Q: What does HSE03 give for In$_2$Ga$_2$AlSb$_5$ (No. 160)?
A: The calculated bandgap energy is 0.00 eV.

Task: estimate the r2SCAN meta-GGA result for Be$_2$Cd$_2$SeTe$_3$ (No. 5).
Answer: calculated bandgap energy 2.02 eV

Q: What does TPSS give for TeMoO$_6$ (No. 123) (at 2.5 GPa)?
A: The calculated bandgap energy is 0.00 eV.

Q: What does GW (G0W0@LDA) give for SnBrI (No. 156)?
A: The calculated bandgap energy is 2.83 eV.

Task: estimate the PBE0 result for Lu$_2$CH$_2$ (No. 119).
Answer: calculated bandgap energy 1.85 eV

Task: estimate the HSE06@PBE result for ordered Hf$_{0.25}$Zr$_{0.75}$O$_2$ (No. 1).
Answer: calculated bandgap energy 5.61 eV

Q: What does revPBE give for rutile HfO$_2$ (+3% [110] uniaxial strain, lateral dimensions fixed)?
A: The calculated bandgap energy is 4.05 eV.
When unstrained HfO2 (amorphous) is measured, the band gap is 5.7 eV (electron energy loss spectroscopy).

Task: estimate the DFT (PBE) result for K5NI2 (P4/mmm).
Answer: calculated bandgap energy 0.00 eV

Q: What does r2SCAN meta-GGA give for NiAgCu2 (I-4m2) (-1.2% uniaxial strain along [110])?
A: The calculated bandgap energy is 0.00 eV.

Task: estimate the DFT-LDA result for an isolated sheet of HfVSe$_4$ (biaxial in-plane strain ε = +2%).
Answer: calculated bandgap energy 0.00 eV

Q: What does DFT (PBE) give for monoclinic NaOH (No. 11) (+2.25% biaxial strain parallel to (010))?
A: The calculated bandgap energy is 2.94 eV.

Task: estimate the DFT (PBE) result for Fe$_2$Pt$_3$Ni$_3$ (No. 99) (+1% biaxial strain parallel to (001)).
Answer: calculated bandgap energy 0.00 eV

Q: What does GW (G0W0@PBE) give for Na$_2$AuP (No. 63) (+1% [001] uniaxial strain, lateral dimensions fixed)?
A: The calculated bandgap energy is 0.57 eV.

Q: What does PBE0@PBE give for high-temperature cubic BaSO$_4$?
A: The calculated bandgap energy is 7.02 eV.

Q: What does GW (G0W0@PBEsol) give for LiBSiSe$_4$ (No. 82)?
A: The calculated bandgap energy is 3.58 eV.

Q: What does r2SCAN meta-GGA give for ordered In$_{0.5}$Ga$_{0.5}$ (No. 39) (uniaxial strain ∥ [001]: -1.2%)?
A: The calculated bandgap energy is 0.00 eV.